DFT results

According to B3LYP, CuAu-ordered Ga₂SbAs (P4̄m2) ((1+1) SL) has a calculated VBM–CBM gap of 0.89 eV. In the lab, GaAs0.5Sb0.5 (alloy, F-43m) shows a band gap of 0.81 eV.
At the PBE0@PBE level, the cadmium mercury sulfide CdHgS₂ (Pmn2₁) shows a calculated VBM–CBM gap of 1.91 eV.
According to hybrid DFT (HSE06), Cd₂Pb₂SSeTe₂ (Pm) ((1+1) SL) has a calculated VBM–CBM gap of 0.84 eV.
At the DFT (r2SCAN) level, Hf₂ZrCBN (Pm) ((1+1) SL) shows a calculated VBM–CBM gap of 0.00 eV.